DFT results

Q: What does DFT-r2SCAN give for a single H atom trapped in an O vacancy in low-density amorphous InGaZnO4 (4.75 g cm⁻³) (charge 0, with H bonded to Ga at 1.62 Å, In at 2.19 Å, and 2.70 Å from the nearest O) (remark: a learned potential made the glass)?
A: The Bader charge of H is -0.41 e.